Simulation summary

geikielite (MgTiO3); r2SCAN+rVV10; volumetric mass density 3.93 g/cc; energy above the lowest-energy combination of other phases -29 meV per atom; cohesive energy per atom 6.35 eV/atom [measured: density 3.91 g/cm³ (single crystal, synthetic crystals, specific gravity)]
Sr2NiH2O2 (space group Fmmm, orthorhombic); r2SCAN; magnetic moment 0.00 μ_B/atom
Cr3F7 (space group C2/c, monoclinic); r2SCAN+U; V/N 14.6 Å³/atom
Sr2AsI (space group R-3m, rhombohedral), gap: own, wavelength: 450, thickness: 500; r2SCAN; calculated absorption onset relative to the band gap 0.14 eV; calculated Kane energy EP of the lowest direct interband transition 0.73 eV; real part of the complex refractive index at 450 nm 2.87; Δn at 450 nm 0.044
LaMn3Cr4O12 (space group Im-3); r2SCAN; V/N 10.1 Å³/atom
Hg2AsI (space group Pmma, orthorhombic); PBE+D3; magnetic moment 0.00 μ_B/atom
Co9Ga8Ge2 (space group R-3m, rhombohedral), no spin; r2SCAN; shear modulus μ 71 GPa; Young's modulus E 189 GPa
Mg2SiS4 (space group I-42m, tetragonal); r2SCANh; magnetic moment 0.00 μ_B/atom